Task: estimate the r2SCAN+U fit to orders result for orthorhombic CoLiF4 (space group Pnc2, no. 30) (transition: Néel).
Answer: Curie-Weiss temperature from energy mapping -196 K, magnon bandwidth from energy mapping 25 meV and spin-wave velocity (total-energy mapping) 10.5 km/s

Task: estimate the DFT-r2SCAN result for hexagonal Ir3GdSi2 (space group P6/mmm, no. 191).
Answer: magnetic moment per atom 0.00 Bohr magnetons per atom

Q: What does r2SCAN+U give for Cs2LiCr3F12 (space group R-3m)?
A: The crystal density is 4.05 g/cm^3 and the E_hull (compound itself excluded from the hull) is -15 meV per atom.

Task: estimate the r2SCAN+U+rVV10 result for TlVMoBr6 (space group Cm).
Answer: atomic volume 31.7 Å3/atom

Q: What does r2SCAN+rVV10 give for paraelectric SbSI (space group Pnma)?
A: The chain binding energy is 276 meV/Å and the E_bind of chains excluding the dispersion term E_disp is 117 meV/Å.

Task: estimate the r2SCAN+rVV10 result for Ra4CuO5 (space group Immm).
Answer: atomic volume 20.1 Å3/atom

Task: estimate the DFT-r2SCAN result for Si (space group P6122).
Answer: elastic bulk modulus 86 GPa, shear modulus μ 50 GPa and Young modulus 127 GPa
Experimentally, Si (Fd-3m) has a shear modulus of 63.7 GPa (300 K, sqrt(C44(C11-C12)/2) from single-crystal constants). Experimentally, Si (diamond cubic, Fd-3m) has a Young's modulus of 179 GPa (298 K). Experimentally, Si (phase not stated) has a bulk modulus of 97.8 GPa (isothermal, zero pressure).

Q: What does r2SCAN+rVV10 give for orthorhombic CaFrI3 (space group Pnma, no. 62)?
A: The formation enthalpy is -1.83 eV/atom.

Task: estimate the DFT-HSE06 result for monoclinic TiLiNaO3 (space group C2/c, no. 15).
Answer: formation enthalpy -2.53 eV/atom

Task: estimate the DFT-r2SCAN result for B2 strontium monosulfide.
Answer: crystal density 4.08 g/cm^3 and cohesive energy E_c 4.54 eV/atom
In experiments on SrS (Fm-3m), the density is 3.643 g/cm³ and the cohesive energy is 218.4 kcal/mol (experimental atomization energy per formula unit).

Task: estimate the r2SCAN+U result for tetragonal MnKRbCl5 (space group P4/nmm, no. 129).
Answer: maximum local moment m_max 3.71 μB, net magnetization 0.00 T and E(lowest non-FM order) − E(FM) -1 meV per magnetic atom

Task: estimate the HSEsol result for tetragonal MgBaTe2 (space group I-42d, no. 122).
Answer: calculated energy band gap 2.33 eV

Q: What does diffusion Monte Carlo on cohesion (with LDA's fixed nodes) give for orthorhombic iodine(I) bromide (space group Cmcm, no. 63)?
A: The DMC cohesive energy is 1.33 eV/atom.

Task: estimate the r2SCAN+rVV10 result for monoclinic selenious anhydride (space group Pm, no. 6).
Answer: calculated direct band gap 3.43 eV

Task: estimate the r2SCAN+U result for CuCoF6 (space group Imma).
Answer: calculated energy band gap 1.57 eV

Task: estimate the DD-r2SCANH with spin-orbit coupling result for orthorhombic Pb2Sr3O7 (space group Cmc2_1, no. 36).
Answer: calculated energy band gap 2.56 eV